First-principles data

HISS gives the •Si≡O3 defect near the interface of SiO2 on Si-strained Si0.5Ge0.5(001) (3.6 Å into the amorphous SiO2 from interface 2, total charge 0, reaction: Si-H + H′2 → Si-H′ + HH′) (remark: one path at one site in one model; an end point may not be fully relaxed; the same calculation in HSE06 missed its lab check) a forward barrier of 2.52 eV, a reverse barrier of 2.77 eV and a reaction energy (final less initial state) of -0.25 eV.

DFT-r2SCAN gives a near-interface Si dangling bond backed by three Si, SiO2 on Si(001) (0.7 Å into the Si from interface 2, total charge 0, reaction: Si-H + H2O → Si-OH + H2) (remark: one path at one site in one model; not checked against measurements) a forward barrier of 1.65 eV, a reverse barrier of 1.84 eV and a reaction energy (final less initial state) of -0.19 eV.